fcc iridium, ε_biax = -1.5% in the (110) plane by PET-OMAD-S (machine-learned potential) -> strain-induced change in total energy 17.48 meV atom⁻¹, average in-plane normal stress (+ tensile, − compressive) -13.47 GPa
stannite copper cadmium germanium selenide [#121], ε_biax = -4.5% in the (100) plane by PBEsol -> strain-induced change in total energy 20.07 meV atom⁻¹, average in-plane normal stress (+ tensile, − compressive) -3.141 GPa
SrAl2O4 (strontium monoaluminate) [#4], ε_biax = -1% in the (100) plane by r2SCAN -> strain-induced change in total energy 1.378 meV atom⁻¹, average in-plane normal stress (+ tensile, − compressive) -1.373 GPa
MoCo4Al5 [#123], ε_biax = -2.4% in the (001) plane by r²SCAN+SOC (remark: doubtful) -> strain-induced change in total energy 6.264 meV atom⁻¹
NaCl-type tin monotelluride, -1.6% uniaxial strain parallel to [001] by PBEsol -> strain-induced change in total energy 3.537 meV atom⁻¹, tension-positive uniaxial stress -2.345 GPa
Cu2Al3 [#164], +1.6% uniaxial strain parallel to [1-100] by PET-OMAD-S (machine-learned potential) -> strain-induced change in total energy 1.048 meV atom⁻¹, tension-positive uniaxial stress 1.381 GPa
Fe3Ir8 [#12], applied [001]–[010] shear of +1.12% by MACE-MPA-0 (machine-learned potential) -> strain-induced change in total energy 1.170 meV atom⁻¹, shear stress component 2.413 GPa
hexagonal tantalum diboride, applied [0001]–[11-20] shear of +2.4% by PET-OMat-S (machine-learned potential) -> strain-induced change in total energy 3.791 meV atom⁻¹, shear stress component 5.419 GPa
Cd2Hg4Se3S3 [P1], +2% biaxial strain in the (010) plane by Stillinger-Weber (force field) -> strain-induced change in total energy 6.596 meV atom⁻¹, average in-plane normal stress (+ tensile, − compressive) 1.974 GPa
C5N4 [#161], applied [1-100]–[11-20] shear of +6.75% by r²SCAN+D3(BJ) -> strain-induced change in total energy 1.981 meV atom⁻¹, shear stress component 0.653 GPa
Pb5S2SeTe2 [#107], ε_biax = +0.8% in the (110) plane by PBEsol -> strain-induced change in total energy 1.137 meV atom⁻¹, average in-plane normal stress (+ tensile, − compressive) 0.787 GPa
Y3Ru2In [P4/mmm], +1% uniaxial strain along [100] by PET-MAD-S 1.6 (machine-learned potential) -> strain-induced change in total energy 1.078 meV atom⁻¹, tension-positive uniaxial stress 1.538 GPa
Co5Pd [#123], ε_biax = +3% in the (110) plane by SevenNet-l3i5 (machine-learned potential) -> strain-induced change in total energy 10.10 meV atom⁻¹, average in-plane normal stress (+ tensile, − compressive) 4.174 GPa
SrB2PbO6 [#148], biaxially strained by +3% in the (0001) plane, cell otherwise fixed by r2SCAN -> strain-induced change in total energy 18.09 meV atom⁻¹, average in-plane normal stress (+ tensile, − compressive) 7.525 GPa
Al3B4P5As2 [#44], ε_biax = -0.75% in the (010) plane by r2SCAN -> strain-induced change in total energy 1.529 meV atom⁻¹, average in-plane normal stress (+ tensile, − compressive) -1.947 GPa
ZrTiGeSi3 [#5], +3.6% uniaxial strain parallel to [001] by PET-MAD-S 1.6 (machine-learned potential) -> strain-induced change in total energy 14.41 meV atom⁻¹, tension-positive uniaxial stress 7.907 GPa
Pd2AuTe6 [#162], ε_biax = -2.4% in the (0001) plane by PET-OMAD-S (machine-learned potential) -> strain-induced change in total energy 8.700 meV atom⁻¹, average in-plane normal stress (+ tensile, − compressive) -2.325 GPa
Pt4Ag2InGa [#123], ε_biax = +2% in the (001) plane by PET-MAD-S 1.6 (machine-learned potential) -> strain-induced change in total energy 5.984 meV atom⁻¹, average in-plane normal stress (+ tensile, − compressive) 2.780 GPa
Bi2Te3 [Fdd2], -1% biaxial strain in the (100) plane by PET-OMat-S (machine-learned potential) (remark: doubtful: it relaxed to a cell whose proportions differ from the given one's by over 8%) -> strain-induced change in total energy 0.883 meV atom⁻¹, average in-plane normal stress (+ tensile, − compressive) -0.320 GPa
AgBC4PN3 [R3m], +2.4% uniaxial strain along [11-20] by PET-OMat-S (machine-learned potential) -> strain-induced change in total energy 0.021 meV atom⁻¹, tension-positive uniaxial stress 0.214 GPa
high-temperature hexagonal barium aluminum oxide, ε_biax = -2.4% in the (0001) plane by MACE-MPA-0 (machine-learned potential) -> strain-induced change in total energy 10.52 meV atom⁻¹, average in-plane normal stress (+ tensile, − compressive) -4.676 GPa
MgZnSe2 [#187], +3% [0001] uniaxial strain, lateral dimensions fixed by PBEsol+D3(BJ) -> strain-induced change in total energy 5.165 meV atom⁻¹, tension-positive uniaxial stress 2.327 GPa
pyrochlore Y2V2O7, ε_biax = +1.5% in the (111) plane by SevenNet-0 (machine-learned potential) -> strain-induced change in total energy 3.341 meV atom⁻¹, average in-plane normal stress (+ tensile, − compressive) 2.927 GPa
K2Li2SrP2 [R-3m], -1% biaxial strain in the (0001) plane by r2SCAN -> strain-induced change in total energy 0.381 meV atom⁻¹, average in-plane normal stress (+ tensile, − compressive) -0.252 GPa
Ta2W5 [C2/m], +3% biaxial strain in the (001) plane, other dimensions held by EAM (force field) -> strain-induced change in total energy 52.29 meV atom⁻¹, average in-plane normal stress (+ tensile, − compressive) 15.79 GPa
Nb4W5Mo [#123], -2.4% [100] uniaxial strain, lateral dimensions fixed by PET-OMat-S (machine-learned potential) -> strain-induced change in total energy 11.92 meV atom⁻¹, tension-positive uniaxial stress -9.738 GPa
YIrAgAl5 [C2/m], -2% uniaxial strain along [010] by SevenNet-0 (machine-learned potential) -> strain-induced change in total energy 1.205 meV atom⁻¹, tension-positive uniaxial stress -1.006 GPa
anatase TiO2 [I41/amd], -1.5% uniaxial strain along [100], other dimensions held by rigid-ion Morse (force field) -> strain-induced change in total energy 2.947 meV atom⁻¹, tension-positive uniaxial stress -5.673 GPa
γ-Nb4N3, applied [001]–[100] shear of +6.75% by CHGNet 0.3.0 (machine-learned potential) -> strain-induced change in total energy 4.437 meV atom⁻¹, shear stress component 1.909 GPa
Sc3P2Bi [#194], -3% uniaxial strain parallel to [0001] by PET-OMat-S (machine-learned potential) -> strain-induced change in total energy 8.041 meV atom⁻¹, tension-positive uniaxial stress -3.768 GPa
chalcopyrite silver aluminum disulfide, ε_biax = +1% in the (100) plane by AM05 -> strain-induced change in total energy 0.850 meV atom⁻¹, average in-plane normal stress (+ tensile, − compressive) 0.686 GPa
L12 TiAl3 [Pm-3m], -0.75% biaxial strain in the (001) plane by MACE-MPA-0 (machine-learned potential) -> strain-induced change in total energy 1.032 meV atom⁻¹, average in-plane normal stress (+ tensile, − compressive) -1.443 GPa